* Au<sub>2</sub>N<sub>2</sub>C<sub>2</sub>SO [Pm]: PET-OMat-S+D3(BJ) (machine-learned potential) lowest optical phonon frequency at Γ (imaginary shown as negative) 63.79 cm⁻¹
* ZrNbWPd [Immm], uniaxial strain ε = +1% along [010]: PBEsol lowest optical phonon frequency at Γ (imaginary shown as negative) 51.31 cm⁻¹
* HfPtSSe<sub>3</sub> [P3m1], under 3 GPa: rVV10 lowest optical phonon frequency at Γ (imaginary shown as negative) 33.72 cm⁻¹
* PtTe [R3m]: PBEsol lowest optical phonon frequency at Γ (imaginary shown as negative) 77.29 cm⁻¹
* MgPtP [P-6m2]: optB88-vdW lowest optical phonon frequency at Γ (imaginary shown as negative) 141.4 cm⁻¹
* antifluorite Ca<sub>2</sub>Ge: optB86b-vdW lowest optical phonon frequency at Γ (imaginary shown as negative) 161.8 cm⁻¹
* SrMgZnN<sub>2</sub> [I4mm]: PBEsol lowest optical phonon frequency at Γ (imaginary shown as negative) -179.5 cm⁻¹
* Sn<sub>3</sub>S<sub>4</sub>Se<sub>2</sub> [C2/m], -4.5% axial strain along [010] at fixed cross-section: rVV10 lowest optical phonon frequency at Γ (imaginary shown as negative) 43.04 cm⁻¹